second transition state in the aqueous cleavage of the Si-H bond of SiH2(OH)-H by water, 3 further explicit waters, in pure water, associative path; at this point: Si-H breaks and H transfer
functional: ωB97M-V/SMD//B3LYP-D4
Wiberg bond order between the central Si and the leaving H: 0.38
intrinsic atomic orbital (IAO) charge on the Si center: 1.24 e
IAO-derived partial atomic charge on the H being displaced: -0.28 e

intermediate in the aqueous oxidation of the Si-H bond of SiH(SiH3)(OH)-H (a cluster model of silicon) by H2O2, 3 further explicit waters, etchant at 1 mol/L, multistep oxidation; at this point: adduct
functional: ωB97M-V/SMD//B3LYP-D4
Wiberg bond order between the central Si and the leaving H: 0.88
intrinsic atomic orbital (IAO) charge on the Si center: 0.90 e
IAO-derived partial atomic charge on the H being displaced: -0.20 e